First-principles data

According to r²SCAN ΔSCF on r²SCAN+rVV10 geometries, a surface Zr atom (bonded to 8 O; 1.6 Å below the adsorbate-free surface's top heavy atom) beside reacted acetylacetone (enol) (split into C5H7O2 (on Zr) and H (on O)) on hydroxylated (-111) face of monoclinic-phase ZrO2 bearing 4.5 bridging OH groups per square nanometer (coverage 0.75 per nm²) (remark: its lab check passed, but had no case like this; its calibration, in a metal, may not carry over; other products may be lower; less sure for a transition metal in a compound) has a Zr 3d5/2 core ionization energy (relative to the vacuum level of the surface with no adsorbate, calibrated using one experimental peak) of 186.43 eV.
According to PBEsol ΔSCF on r²SCAN+rVV10 geometries, a Zr atom (in C16H42N4Zr; bonded to 4 N, and to O of the surface) of reacted Zr(NEt2)4 (turned into C16H42N4Zr (with H2 from the slab, on O)) on α-cristobalite SiO2(101) with 4.9 Q³ silanols/nm² (coverage 0.61 per nm²) (remark: its lab check passed, but had no case like this; its calibration, in a metal, may not carry over; other products may be lower; less sure for a transition metal in a compound) has a Zr 3d5/2 core ionization energy (relative to the vacuum level of the surface with no adsorbate, calibrated using one experimental peak) of 186.56 eV.
At the r²SCAN ΔSCF on r²SCAN+rVV10 geometries level, a Zr atom (bonded to 4 Cl, and to 2 Si of the surface) of intact adsorbed ZrCl4 on clean Si(100)-p(2×2) with buckled dimers (coverage 0.85 per nm²) (remark: its lab check passed, but had no case like this; partly dissociated, with a bond stretched by over 18%; its calibration, in a metal, may not carry over; at best metastable, as a reacted form is lower; less sure, as electrons probably drifted into a level that the hole pulls down; less sure for a transition metal in a compound) shows a Zr 3d5/2 core ionization energy (relative to the vacuum level of the surface with no adsorbate, calibrated using one experimental peak) of 185.88 eV.